Simulation summary

V_O + 2 H near the amorphous SiO2/amorphous InGaZnO4 interface, model 2, 1.3 Å from interface 2 on the amorphous InGaZnO4 side by HISS (remark: one site in one model; one charge is only metastable; the glass itself may hold the carrier; the same calculation in HSE06 missed its lab check) => E_t − E_v (+2/0), a-InGaZnO4 4.05 eV